NbSn₃S₂Se₆ in P3m1 | PBE+D3(BJ) | density of states within about 0.4 eV of the Fermi level: 0.250 states/eV per atom
ordered HgS₀.₁₂₅Te₀.₈₇₅ in Pmmm | optB88-vdW | density of states within about 0.4 eV of the Fermi level: 0.488 states/eV per atom
TiSnSe4 in Imma | PBE | density of states within about 0.4 eV of the Fermi level: 0.350 states/eV per atom
ordered W₀.₂₅Mo₀.₇₅Se₀.₂₅Te₁.₇₅ in Pm | rev-vdW-DF2 | density of states within about 0.4 eV of the Fermi level: 0.339 states/eV per atom
CeNO₄ in Cmcm, +3% uniaxial strain along [100], other dimensions held | PBE (remark: doubtful) | density of states within about 0.4 eV of the Fermi level: 0.776 states/eV per atom | spin polarisation near the Fermi level: 83.70 %
Si₆C₅Ge in P3m1 | r2SCAN+rVV10 (remark: doubtful) | density of states within about 0.4 eV of the Fermi level: 0.136 states/eV per atom
monoclinic Nb₆C₅ | optB88-vdW | density of states within about 0.4 eV of the Fermi level: 0.340 states/eV per atom
LaFe₃Si₂ in P6/mmm, +2.4% biaxial strain in the (0001) plane, other dimensions held | rSCAN | density of states within about 0.4 eV of the Fermi level: 0.704 states/eV per atom | largest spin moment on one atom: 2.477 μB | mean in-plane stress, positive in tension: 5.323 GPa
In₂Al₄N₅P in P3m1 | optB88-vdW | density of states within about 0.4 eV of the Fermi level: 0.122 states/eV per atom
HfTi₅N₆ in P6̄m2 | PBE | density of states within about 0.4 eV of the Fermi level: 0.373 states/eV per atom
PdNiAuZn in F-43m | PBE | density of states within about 0.4 eV of the Fermi level: 0.655 states/eV per atom
Co₃NiSi₈ in C2/m, +2.4% biaxial strain in the (100) plane | PBE | density of states within about 0.4 eV of the Fermi level: 0.300 states/eV per atom | mean in-plane stress, positive in tension: 7.261 GPa
RuZrMo₄N₆ in P3m1, -1% uniaxial strain along [1-100] | PBE | density of states within about 0.4 eV of the Fermi level: 0.548 states/eV per atom | energy relative to the unstrained cell: 1.185 meV/atom | uniaxial stress, positive in tension: -3.513 GPa
Mn₂HgSn in Pmmm, +4.5% biaxial strain in the (100) plane, other dimensions held | PBE | density of states within about 0.4 eV of the Fermi level: 0.714 states/eV per atom | largest spin moment on one atom: 3.747 μB | mean in-plane stress, positive in tension: 5.396 GPa
ordered W₀.₂₅Mo₀.₇₅Te₂ in Pm, at 4 GPa | PBE+D3(BJ) | density of states within about 0.4 eV of the Fermi level: 0.347 states/eV per atom
Ga₅AlN₅P in P3m1, at 16 GPa | PBEsol+D3(BJ) | density of states within about 0.4 eV of the Fermi level: 0.063 states/eV per atom
NbBi2O6 in Pbca, at 20 GPa | LDA | density of states within about 0.4 eV of the Fermi level: 0.344 states/eV per atom
Sr3Hf2TaO9 in P-3m1 | PBEsol | density of states within about 0.4 eV of the Fermi level: 0.175 states/eV per atom
ordered Mg₀.₅Hg₁.₅PbS₃ in P4/mmm | WC (remark: doubtful) | density of states within about 0.4 eV of the Fermi level: 0.248 states/eV per atom
TiZr₂Ta₅Si₄ in Cmm2 | PBEsol+SOC | density of states within about 0.4 eV of the Fermi level: 0.595 states/eV per atom
Ni4Cu5Sn3 in P3m1 | r2SCAN | density of states within about 0.4 eV of the Fermi level: 0.414 states/eV per atom
HfZrNbN₃ in P3̄m1, -3% biaxial strain in the (0001) plane | PBEsol | density of states within about 0.4 eV of the Fermi level: 0.322 states/eV per atom | energy relative to the unstrained cell: 30.26 meV/atom | mean in-plane stress, positive in tension: -14.70 GPa
TiHf₂NbO₈ in Cmm2, +3% shear strain between [001] and [100] | LDA (remark: doubtful) | density of states within about 0.4 eV of the Fermi level: 0.352 states/eV per atom | spin polarisation near the Fermi level: 35.36 %
Co₃Bi₂S₂ in C2/m | WC | density of states within about 0.4 eV of the Fermi level: 0.706 states/eV per atom | spin polarisation near the Fermi level: -12.66 % | largest spin moment on one atom: 0.422 μB